At the DFT (PBEsol) level, orthorhombic BaSr₃Hf₄O₁₂ in Amm2, orthorhombic shows a CBM effective mass of 0.60 mₑ.

According to HSE12s, monoclinic VNi₂Se₆ in C2/m, monoclinic (at the lattice parameters of VNi₂Te₆) has a maximum site-projected spin moment of 2.039 Bohr magnetons.